Calculated properties

Task: estimate the PET-MAD-S 1.6 (machine-learned potential) result for Mg₂SnHg₃Se₃Te₃ (No. 8).
Answer: GH 9.40 GPa, Young's modulus E in the Hill approximation 25.74 GPa, Voigt-Reuss-Hill Poisson ratio ν_VRH 0.369, polycrystalline longitudinal sound velocity 2.752 km/s, polycrystalline transverse sound velocity 1.255 km/s and Debye temperature ΘD from the average sound velocity 132.4 K

Task: estimate the LAK result for BaSr₂SnC (No. 123).
Answer: theoretical band gap 0.0 eV